First-principles data

4H-SiC, Ti substitutional on C, Wyckoff 2b site, 4-fold coordinated by Si, mean neighbour distance 1.88 Å by HSE06 (remark: this method missed its lab check on levels) -> PL band width W(300 K) for electron capture by the +2 state 0.39 eV
beta-Ga₂O₃ [C2/m, No. 12], K substitutional on Ga, Wyckoff position 4i, 6-fold coordinated by O, average bond length 2.00 Å by HSE06 (remark: a lower state may be missing) -> PL band width W(300 K) for electron capture by the -1 state 0.69 eV
aluminum nitride AlN, K substitutional on Al by HSE06 -> PL band width W(300 K) for electron capture by the -1 state 0.64 eV
bixbyite Y₂O₃, Zr substitutional on Y, Wyckoff 8a site, 6-fold coordinated by O, mean neighbour distance 2.28 Å by DD-RSH-CAM (remark: a lower state may be missing; this method missed its lab check on levels) -> full width at half maximum of the emission band at 300 K for hole capture at charge 0 0.71 eV
beta-Si₃N₄, Nb substitutional on Si by DD-RSH-CAM (remark: this method missed its lab check on levels) -> PL band width W(300 K) for electron capture by the +1 state 0.69 eV
rutile TiO₂, B interstitial by DD-RSH-CAM (remark: a lower state may be missing; this method missed its lab check on levels) -> full width at half maximum of the emission band at 300 K for hole capture at charge +2 0.77 eV
h-BN, Mn interstitial by DD-RSH-CAM (remark: a lower state may be missing; this method missed its lab check on levels) -> full width at half maximum of the emission band at 300 K for hole capture at charge +1 0.61 eV
ordered Ga₀.₁₂₅Al₀.₈₇₅N [Cm, No. 8], Be substitutional on Al, chemically ordered alloy, 4b site, 4 N neighbors, mean bond length 1.89 Å by DD-RSH-CAM (remark: this method missed its lab check on levels) -> PL band width W(300 K) for electron capture by the 0 state 0.72 eV
α-Al₂O₃, H substitutional on O by DD-RSH-CAM (remark: the carriers may be the host's own; a charge may not be stable; this method missed its lab check on levels) -> full width at half maximum of the emission band at 300 K for hole capture at charge 0 1.16 eV
2H-MoSe₂, B interstitial by HSE06 (remark: a lower state may be missing; this method missed its lab check on levels) -> PL band width W(300 K) for electron capture by the 0 state 0.33 eV
ordered Ge₀.₂₅Si₀.₇₅ [P-4m2, No. 115], Ir substitutional on Ge, ordered alloy by HSE06 (remark: this method missed its lab check on levels) -> PL band width W(300 K) for electron capture by the +1 state 0.21 eV
ordered Hf₀.₅Zr₀.₅O₂ [Cmmm, No. 65], W substitutional on Hf by DD-RSH-CAM -> full width at half maximum of the emission band at 300 K for hole capture at charge +1 0.79 eV
2H-WSe2 [P63/mmc], Br on Se's site by DD-RSH-CAM (remark: not converged with the cell's size; this method missed its lab check on levels) -> full width at half maximum of the emission band at 300 K for hole capture at charge 0 0.20 eV
InAl3P4 [P-43m], Ag on Al's site, an ordered alloy by HSE06 -> PL band width W(300 K) for electron capture by the -1 state 0.24 eV
zinc indium gallium oxide ZnInGaO₄ [R3m, No. 160], Ir substitutional on Ga by HSE06 -> full width at half maximum of the emission band at 300 K for hole capture at charge 0 0.59 eV
Si₂ON₂ [Cmc2₁, No. 36], P interstitial by HSE06 (remark: a lower state may be missing; this method missed its lab check on levels) -> full width at half maximum of the emission band at 300 K for hole capture at charge -1 0.68 eV